First-principles data

* PtAl$_2$ (platinum dialuminide) [Fm$\bar{3}$m, No. 225], Ag impurity, element-rich limits at μ$_i$ = μ$_i$(pure element) or where a vacancy formation energy reaches zero, other compounds neglected: optB86b-vdW on r2SCAN geometries (remark: the same calculation in r2SCAN missed its lab check) equilibrium E$_a$ for Al-vacancy-assisted diffusion from the ground-state site, Pt-rich 1.87 eV, equilibrium activation energy for diffusion by the Al vacancy mechanism, relative to its most stable site (Al-rich limit) 4.92 eV